[r2SCAN with HSE06 band edges] LaCuHf2N4 (Cmcm), Nb on Hf's site, in equilibrium with the phases into which the crystal would decompose: energy of defect formation with the Fermi level at the gap centre = 0.85 eV
[r²SCAN] tetragonal CuAuZn₂ (I4/mmm, tetragonal), 197Au Mössbauer spectrum: Mössbauer quadrupole splitting of gold = 0.24 mm/s, Vzz(Au) = 2.28 ×10²¹ V/m², (Vxx − Vyy)/Vzz at the Au site = 0.00